Calculated properties

| Compound | System | Functional | Remark | Result |
|---|---|---|---|---|
| a 3-atom Ta cluster on Ru(0001) | lowest form found, unreacted with the surface | RPBE | the same calculation in r2SCAN+rVV10 missed its lab check | binding energy per atom against isolated adatoms (positive if bound) -0.08 eV; energy to detach one atom as an isolated adatom -0.05 eV; energy per atom relative to the bulk metal 0.34 eV; binding energy per atom against free atoms (positive if bound) 7.13 eV |
| the reaction TiH(CH3)Cl2* → Ti(CH3)Cl2* + H* on Al-terminated γ-TiAl(110) | - | harmonic transition-state theory on RPBE//rev-vdW-DF2 | - | log10 of the forward rate constant in s⁻¹ (200 °C) 8.6; log10 of the forward rate constant in s⁻¹ (300 °C) 9.5; log10 of the forward rate constant in s⁻¹ (400 °C) 10.2 |
| H-saturated Si(100)-2×1 (two H per dimer, one on each Si) | band of the umbrella of CH3 bonded to Si (3 modes per cell) at the reacting site after the step Si-H* + SiMe3(NMe2) → Si-SiMe3* + HNMe2, 1.2 nm² per periodic cell | rev-vdW-DF2 | the product may have lower forms | harmonic wavenumber (intensity-weighted mean) 1227 cm-1 |
| vacancy-compensated Al-doped Pca2₁ HfO$_2$, Al on 12.5% of cation sites and vacancies on 3.12% of O sites | biaxially strained (0%) (111) film, one Hf$_{28}$Al$_4$O$_{62}$ special quasi-random supercell, monodomain state, direction 1 the long axis and direction 3 the polar axis, with P measured from fluorite | DFT-PBEsol | not checked against measurements; a more distorted form of the stress-free polar phase is lower | piezoelectric constant e33 -2.37 C/m²; piezoelectric constant e31 -2.26 C/m²; piezoelectric constant e32 -1.75 C/m²; piezoelectric constant e15 -0.24 C/m²; piezoelectric constant e24 0.48 C/m² |
| 3C-GaP | point defect Ru$_{\mathrm{Ga}}$, overall spin moment 0 μB when the defect charge is +1, 1 μB when it is 0 | DFT-r2SCAN | such values missed their lab check | relaxation energy (charge +1, from the geometry of charge 0) 0.17 eV; Huang Rhys factor (charge +1, from the geometry of charge 0) 8.6; effective phonon energy (charge +1, along the +1/0 configuration coordinate) 18 meV; relaxation energy (charge 0, from the geometry of charge +1) 0.18 eV; Huang Rhys factor (charge 0, from the geometry of charge +1) 8.8; effective phonon energy (charge 0, along the +1/0 configuration coordinate) 19 meV |
| hydroxylated monoclinic HfO2(-111), with 2.3 terminal OH and 2.3 bridging OH per nm² | surface O atom (bonded to Hf, and to Hf of the adsorbate; level with the adsorbate-free surface's top heavy atom) beside the adsorbed product of the step (O)2Hf(C5H5)(NMe2)* + H2O → (O)2Hf(C5H5)(OH)* + HNMe2 (earlier: HfCp(NMe2)3 binds at O-H and loses NMe2 as HNMe2, then the grafted group loses NMe2 as HNMe2 to another O-H), coverage 0.76 per nm² | r²SCAN ΔSCF on r²SCAN+rVV10 geometries | its lab check passed, but had no case like this; the product may have lower forms | core-level O 1s binding energy (from the vacuum level of the adsorbate-free surface, calibrated to one measured line) 534.45 eV; core-level O 1s binding-energy shift (relative to the substrate's own line) -0.75 eV; initial-state part of the O 1s shift (relative to the substrate's own line) -0.77 eV; final-state (screening) part of the O 1s shift (relative to the substrate's own line) 0.02 eV |
| α-cristobalite SiO2(101) with 2.4 OSiMe3 and 2.4 OH per nm² | surface O atom (bonded to H and Si, and to Hf of the adsorbate; 3.4 Å below the adsorbate-free surface's top heavy atom) beside intact adsorbed HfCl4, coverage 0.61 per nm² | r²SCAN+rVV10 | one of several forms of this termination | bond length O-H 0.97 Å; bond length O-Si 1.69 Å; bond length O-Hf (to the adsorbate) 2.27 Å |
| vanadium on Mo's site beside a vacancy of Te in free-standing monolayer 2H-MoTe2 | - | dielectric-dependent range-separated hybrid r²SCAN | such values missed their lab check | transition level above valence band (+1/0) 0.21 eV; transition level below conduction band (+1/0) 1.70 eV; transition level relative to the vacuum level (+1/0) -5.19 eV; transition level above valence band (0/-1) 0.99 eV; transition level below conduction band (0/-1) 0.91 eV; transition level relative to the vacuum level (0/-1) -4.41 eV |
| V_O filled by one H in low-density amorphous InGaZnO$_4$ (mass density 4.75 g/cm³) | average over 3 sites with 3 In around the site | DFT-HSE06 | a learned potential made the glass; not checked against measurements; leaves out levels buried in the valence band; some of its traps are shallow in r2SCAN, and may ionise in a larger cell | filled Kohn-Sham defect level relative to the conduction band minimum (charge -1) -0.86 eV |
| oxygen vacancy (V_O) close to the interface between amorphous SiO$_2$ and amorphous InGaZnO$_4$ | at a depth of 1.6 Å in amorphous SiO$_2$ from interface 1, with 2 Si and 1 Zn nearest neighbors | DFT-r2SCAN | one site in one model; shallow levels aren't counted | stable charge across the gap of amorphous InGaZnO4 2 e |
| stack of amorphous SiO2 on β-Ga2O3(001) | IF2 | TASK | one small model of the interface; the same calculation in HSE06 missed its lab check | valence band offset (VBM of β-Ga2O3 less that of amorphous SiO2) -0.05 eV; conduction band offset (CBM of amorphous SiO2 less that of β-Ga2O3) 4.32 eV |
| rutile TiO2 | (110) film strained 25% of the way to the lattice of MoO2, space group Imma, the ideal rutile cell's axes a ≤ b, single domain at 0 K and fixed strain | DFT (LDA) | the same calculation in r2SCAN+rVV10 missed its lab check; undoped rutile TiO2 comes out much too soft | mean static permittivity 195; static permittivity normal to the film 124; static permittivity along a 160; static permittivity along b 160; static permittivity along c 265 |
| amorphous indium zinc oxide with an atomic In:Zn ratio of 1:5 | metal atom (of those within 4 Å) whose 1s level changes most at an O vacancy (charge +2) | r²SCAN ΔSCF | not checked against measurements; a learned potential made the glass; without the cell's charged background, about 0.2 eV higher per unit of positive charge; some sites include a lasting rearrangement of the glass | core-level Zn 2p binding-energy shift (relative to its element's mean in the defect-free film, mean over 7 sites where that is Zn) 0.52 eV; core-level Zn 2p binding-energy shift (relative to its element's mean in the defect-free film, lowest of 7 sites where that is Zn) -0.07 eV; core-level Zn 2p binding-energy shift (relative to its element's mean in the defect-free film, highest of 7 sites where that is Zn) 0.89 eV |
| solid Ru(C5H4Me)2 | molecular crystal, space group P21/c, 4 formula units per primitive cell, hypothetical packing copied from the Fe analogue | r²SCAN+rVV10//rev-vdW-DF2 | the same calculation in rev-vdW-DF2 missed its lab check on differences between like compounds; melting and decomposition are ignored | log10 of the vapor pressure in Pa (25 °C) -1.1; log10 of the vapor pressure in Pa (75 °C) 1.3; log10 of the vapor pressure in Pa (125 °C) 3.0; sublimation temperature at a vapor pressure of 1 Torr 371 K |
| the gas-phase reaction Sn(NMe2)2(OiPr)2 → Sn(NMe2)(OiPr)2 + NMe2 | - | a collision-limit estimate on PBE0-D3(BJ) | not checked against measurements | log10 of an upper bound on the high-pressure rate constant in s⁻¹ (200 °C) -3.0; log10 of an upper bound on the high-pressure rate constant in s⁻¹ (300 °C) 1.2; log10 of an upper bound on the high-pressure rate constant in s⁻¹ (400 °C) 4.1 |
| gaseous Mn(CO) | name: carbonylmanganese | ωB97X-D3(BJ) | - | Mn-C distance 4.597 Å |